According to DFT (r2SCAN), LaZnSi3 [#119] has a density of states within about 0.2 eV of the Fermi energy of 0.430 states/eV per atom, a polarization-averaged intraband plasma energy of 5.121 eV, a bare in-plane plasma frequency ω_p,ab of 5.620 eV, a ħω_p,c of 3.936 eV, an orientationally averaged ρλ figure of merit of 13.65 10⁻¹⁶ Ω m² and a (ρλ)_ab of 12.56 10⁻¹⁶ Ω m².
At the AM05 level, BaSrAl4 [F-43m] shows a density of states within about 0.2 eV of the Fermi energy of 0.537 states/eV per atom.